DFT-r2SCAN predicts that Eu2AuGe3 (space group Fmmm) has a lightness in the CIE L*a*b* color space of 74, a CIE a* of -3, a color parameter b* of 1 and a chroma C* of 3.
DFT-r2SCAN gives Zr₃FeRu₂ (space group P4/mmm) an E_f of -0.5 eV per atom.
r2SCAN+rVV10 predicts that ordered Cs₀.₈Rb₀.₂I (space group I4/mmm) has a Cs 5p electron count per atom (filled states) of 6.0, a centroid of the occupied Cs 5p PDOS (E_VBM = 0) of -6.81 eV, a Rb 4p electron count per atom (filled states) of 6.0, a centroid of the occupied Rb 4p PDOS (E_VBM = 0) of -9.51 eV, an I 5p electron count per atom (filled states) of 5.8 and a centroid of the occupied I 5p PDOS (E_VBM = 0) of -0.35 eV.
r2SCAN+rVV10 gives C20H17F5N2O2 (space group P1) a pressure derivative of the band gap of -31.9 meV/GPa, a calculated dE_g/d ln V of 0.34 eV, a calculated derivative of the smallest direct gap with respect to ln V of 0.38 eV and a bulk modulus of 10.7 GPa.
DFT-r2SCAN predicts that YRh3C (space group Pm-3m) has an imaginary part of the interband dielectric function at 0.5 eV of 19, an imaginary part of the interband dielectric function at 0.75 eV of 22, an imaginary part of the interband dielectric function at 1 eV of 27, an imaginary part of the interband dielectric function at 1.25 eV of 30, an imaginary part of the interband dielectric function at 1.5 eV of 24 and an imaginary part of the interband dielectric function at 2 eV of 24.
r2SCAN+rVV10 gives Cs₄HoY₃Se₈ (space group R3̄m) a shortest Ho–Se bond length of 2.87 Å, a shortest Y–Se bond length of 2.88 Å and a shortest Cs–Se bond length of 3.56 Å.
DFT-r2SCAN predicts that La₄AgGa₁₂ (space group Im3̄m) has a shortest Ag–Ga bond length of 2.80 Å, a nearest-neighbour spacing d(Ga–Ga) of 2.80 Å and a shortest La–Ga bond length of 3.17 Å.
DFT-r2SCAN gives LaPtAgSn₂ (space group P4/nmm) an imaginary part of the interband dielectric function at 0.5 eV of 35, an imaginary part of the interband dielectric function at 0.75 eV of 26, an imaginary part of the interband dielectric function at 1 eV of 17, an imaginary part of the interband dielectric function at 1.25 eV of 14, an imaginary part of the interband dielectric function at 1.5 eV of 17 and an imaginary part of the interband dielectric function at 2 eV of 16.
DFT-r2SCAN predicts that Ru₂TiAl (space group P4/mmm) has an E_f of -0.8 eV per atom.
DFT-r2SCAN gives La2Ni4BiAs3 (space group P-4m2) a ρλ figure of merit along the worst transport axis of 36.5 ×10⁻¹⁶ Ω m².
r2SCAN+rVV10 gives Bi₂CuTiS₅ (space group Cmc2₁) a magnitude of the Ti spin magnetic moment with spin-orbit coupling of 0.08 Bohr magnetons and a net spin magnetic moment including spin–orbit interaction of 0.11 μB per formula unit.
r2SCAN+rVV10 gives RbGd2AgS4 (space group Cmcm) a centroid of the occupied Gd 4f PDOS (E_VBM = 0) of -4.65 eV, a S 3p electron count per atom (filled states) of 4.8 and a centroid of the occupied S 3p PDOS (E_VBM = 0) of -2.28 eV.